Computed values

- Ta2O5 (Cmmm), (010) surface, 6.6 Å film: HSE06@PBE EA 3.1 eV [experiment: Ta2O5 (phase not stated): electron affinity 3.3 eV]